Simulation summary

At the r2SCAN meta-GGA level, CCrInMn (P-3m1, #164) shows a number of electrons in occupied 3d states per Cr atom of 4.9, a barycentre of the filled part of the Cr 3d band referenced to the Fermi energy of -2.59 eV, a number of electrons in occupied 3d states per Mn atom of 5.6, a barycentre of the filled part of the Mn 3d band referenced to the Fermi energy of -2.91 eV, a number of electrons in occupied 5s states per In atom of 1.1 and a barycentre of the filled part of the In 5s band referenced to the Fermi energy of -6.02 eV.
According to r2SCAN meta-GGA, La2RuZn6 (C2/m, #12) has a number of electrons in occupied 5d states per La atom of 2.9, a barycentre of the filled part of the La 5d band referenced to the Fermi energy of -2.16 eV, a number of electrons in occupied 4f states per La atom of 0.2, a barycentre of the filled part of the La 4f band referenced to the Fermi energy of -1.47 eV, a number of electrons in occupied 4d states per Ru atom of 7.8 and a barycentre of the filled part of the Ru 4d band referenced to the Fermi energy of -1.89 eV.
At the r2SCAN meta-GGA level, Au3Cu4Ga2 (C2/m, #12) shows a number of electrons in occupied 3d states per Cu atom of 9.8, a barycentre of the filled part of the Cu 3d band referenced to the Fermi energy of -3.07 eV, a number of electrons in occupied 5d states per Au atom of 9.7, a barycentre of the filled part of the Au 5d band referenced to the Fermi energy of -5.14 eV, a number of electrons in occupied 4s states per Ga atom of 1.4 and a barycentre of the filled part of the Ga 4s band referenced to the Fermi energy of -7.01 eV.
At the r2SCAN meta-GGA level, Al3O20P6Rb (C222_1, #20) shows a number of electrons in occupied 2p states per O atom of 5.1 and a centroid of the occupied O 2p PDOS (E_VBM = 0) of -2.96 eV.
At the r2SCAN meta-GGA level, BrMoNdO4 (P-1, #2) shows a number of electrons in occupied 4p states per Br atom of 5.5 and a centroid of the occupied Br 4p PDOS (E_VBM = 0) of -1.14 eV.
At the r2SCAN+rVV10 level, HfNa2Pb3Se6 (C2/m, #12) shows a number of electrons in occupied 6s states per Pb atom of 1.9, a centroid of the occupied Pb 6s PDOS (E_VBM = 0) of -7.61 eV, a number of electrons in occupied 6p states per Pb atom of 1.6, a number of electrons in occupied 5d states per Hf atom of 2.6, a number of electrons in occupied 4p states per Se atom of 4.7 and a centroid of the occupied Se 4p PDOS (E_VBM = 0) of -2.63 eV.
At the r2SCAN meta-GGA level, AlAu5Sr2 (I4mm, #107) shows a number of electrons in occupied 5d states per Au atom of 9.8, a barycentre of the filled part of the Au 5d band referenced to the Fermi energy of -4.75 eV, a number of electrons in occupied 3p states per Al atom of 2.6 and a barycentre of the filled part of the Al 3p band referenced to the Fermi energy of -3.39 eV.
At the r2SCAN+rVV10 level, AlK3S3 (C2/m, #12) shows a number of electrons in occupied 3p states per K atom of 6.0, a centroid of the occupied K 3p PDOS (E_VBM = 0) of -12.92 eV, a number of electrons in occupied 3p states per Al atom of 1.7, a number of electrons in occupied 3p states per S atom of 5.1 and a centroid of the occupied S 3p PDOS (E_VBM = 0) of -1.18 eV.
According to r2SCAN+rVV10, C10H14NO5P (P2_1, #4) has a number of electrons in occupied 2p states per C atom of 2.8, a centroid of the occupied C 2p PDOS (E_VBM = 0) of -4.48 eV, a number of electrons in occupied 1s states per H atom of 0.6, a centroid of the occupied H 1s PDOS (E_VBM = 0) of -5.55 eV, a number of electrons in occupied 3p states per P atom of 1.3 and a centroid of the occupied P 3p PDOS (E_VBM = 0) of -6.41 eV.
At the r2SCAN meta-GGA level, BiCl2LaO2 (P4mm, #99) shows a number of electrons in occupied 5d states per La atom of 1.2, a centroid of the occupied La 5d PDOS (E_VBM = 0) of -2.36 eV, a number of electrons in occupied 4f states per La atom of 0.2, a centroid of the occupied La 4f PDOS (E_VBM = 0) of -1.47 eV, a number of electrons in occupied 6s states per Bi atom of 1.8 and a centroid of the occupied Bi 6s PDOS (E_VBM = 0) of -7.91 eV.
According to r2SCAN+rVV10, C14H9BrN2O2 (P2_1, #4) has a number of electrons in occupied 2p states per N atom of 3.5, a centroid of the occupied N 2p PDOS (E_VBM = 0) of -4.02 eV, a number of electrons in occupied 4p states per Br atom of 5.0 and a centroid of the occupied Br 4p PDOS (E_VBM = 0) of -2.16 eV.
According to r2SCAN+U, SrBi4Fe4TiO15 (Cm) has a number of electrons in occupied 6s states per Bi atom of 1.7, a centroid of the occupied Bi 6s PDOS (E_VBM = 0) of -8.32 eV, a number of electrons in occupied 6p states per Bi atom of 1.4, a centroid of the occupied Bi 6p PDOS (E_VBM = 0) of -3.39 eV, a number of electrons in occupied 3d states per Fe atom of 5.7 and a centroid of the occupied Fe 3d PDOS (E_VBM = 0) of -5.23 eV.
According to r2SCAN+rVV10, La4BCl4 (C2/m) has a number of electrons in occupied 5d states per La atom of 2.0, a barycentre of the filled part of the La 5d band referenced to the Fermi energy of -2.31 eV, a number of electrons in occupied 4f states per La atom of 0.1, a barycentre of the filled part of the La 4f band referenced to the Fermi energy of -2.41 eV, a number of electrons in occupied 2p states per B atom of 2.3 and a barycentre of the filled part of the B 2p band referenced to the Fermi energy of -1.02 eV.
At the r2SCAN+rVV10 level, MoO2(HPO4)·H2O (P2_1/m, #11) shows a number of electrons in occupied 2p states per O atom of 4.9 and a centroid of the occupied O 2p PDOS (E_VBM = 0) of -2.72 eV.
At the r2SCAN meta-GGA level, Ca6Al3Si8N18 (P1) shows a number of electrons in occupied 3p states per Al atom of 0.9, a centroid of the occupied Al 3p PDOS (E_VBM = 0) of -3.83 eV, a number of electrons in occupied 3p states per Si atom of 1.2, a centroid of the occupied Si 3p PDOS (E_VBM = 0) of -4.74 eV, a number of electrons in occupied 2p states per N atom of 4.6 and a centroid of the occupied N 2p PDOS (E_VBM = 0) of -2.93 eV.
At the r2SCAN meta-GGA level, PtBeSi (Pnma) shows a number of electrons in occupied 5d states per Pt atom of 8.8, a barycentre of the filled part of the Pt 5d band referenced to the Fermi energy of -5.51 eV, a number of electrons in occupied 3p states per Si atom of 2.6 and a barycentre of the filled part of the Si 3p band referenced to the Fermi energy of -5.16 eV.
At the r2SCAN meta-GGA level, GaPt4Sc2Si3 (P-4m2, #115) shows a number of electrons in occupied 4p states per Ga atom of 2.4, a barycentre of the filled part of the Ga 4p band referenced to the Fermi energy of -4.34 eV, a number of electrons in occupied 3p states per Si atom of 3.0 and a barycentre of the filled part of the Si 3p band referenced to the Fermi energy of -4.47 eV.
At the r2SCAN meta-GGA level, CuInW2O8 (C2/c) shows a number of electrons in occupied 3d states per Cu atom of 9.6, a centroid of the occupied Cu 3d PDOS (E_VBM = 0) of -0.82 eV, a number of electrons in occupied 5s states per In atom of 0.5, a centroid of the occupied In 5s PDOS (E_VBM = 0) of -7.94 eV, a number of electrons in occupied 5p states per In atom of 0.7 and a centroid of the occupied In 5p PDOS (E_VBM = 0) of -6.55 eV.
At the r2SCAN meta-GGA level, Ca2Ga5Zn12 (R-3m, #166) shows a number of electrons in occupied 3d states per Zn atom of 10, a barycentre of the filled part of the Zn 3d band referenced to the Fermi energy of -8.00 eV, a number of electrons in occupied 4s states per Ga atom of 1.4, a barycentre of the filled part of the Ga 4s band referenced to the Fermi energy of -6.86 eV, a number of electrons in occupied 4p states per Ga atom of 3.0 and a barycentre of the filled part of the Ga 4p band referenced to the Fermi energy of -4.18 eV.
According to r2SCAN meta-GGA, Ca2LaNi (Amm2, #38) has a number of electrons in occupied 5d states per La atom of 2.7, a barycentre of the filled part of the La 5d band referenced to the Fermi energy of -1.74 eV, a number of electrons in occupied 4f states per La atom of 0.2, a barycentre of the filled part of the La 4f band referenced to the Fermi energy of -1.48 eV, a number of electrons in occupied 3d states per Ni atom of 8.9 and a barycentre of the filled part of the Ni 3d band referenced to the Fermi energy of -1.95 eV.
At the r2SCAN meta-GGA level, Ga3Tb5 (I4/mcm, #140) shows a number of electrons in occupied 5d states per Tb atom of 2.0, a barycentre of the filled part of the Tb 5d band referenced to the Fermi energy of -1.57 eV, a number of electrons in occupied 4s states per Ga atom of 1.1, a barycentre of the filled part of the Ga 4s band referenced to the Fermi energy of -6.24 eV, a number of electrons in occupied 4p states per Ga atom of 2.5 and a barycentre of the filled part of the Ga 4p band referenced to the Fermi energy of -1.65 eV.
At the r2SCAN meta-GGA level, BaCa2InRh (P4/mmm, #123) shows a number of electrons in occupied 5p states per In atom of 3.0 and a barycentre of the filled part of the In 5p band referenced to the Fermi energy of -1.51 eV.
At the r2SCAN+rVV10 level, AgF7Ru (P2_1/c, #14) shows a number of electrons in occupied 4d states per Ag atom of 9.3, a centroid of the occupied Ag 4d PDOS (E_VBM = 0) of -2.19 eV, a number of electrons in occupied 4d states per Ru atom of 5.2, a centroid of the occupied Ru 4d PDOS (E_VBM = 0) of -4.59 eV, a number of electrons in occupied 2p states per F atom of 5.5 and a centroid of the occupied F 2p PDOS (E_VBM = 0) of -3.47 eV.
At the r2SCAN meta-GGA level, N3Na3Tc (P2_1/c, #14) shows a number of electrons in occupied 4d states per Tc atom of 4.8, a centroid of the occupied Tc 4d PDOS (E_VBM = 0) of -4.46 eV, a number of electrons in occupied 2p states per N atom of 4.2 and a centroid of the occupied N 2p PDOS (E_VBM = 0) of -2.90 eV.